[r2SCAN+SOC] (0001) Au2AgZn4 surface (R-3m, No. 166), film thickness 13.8 Å: surface energy per unit area = 0.93 J m-2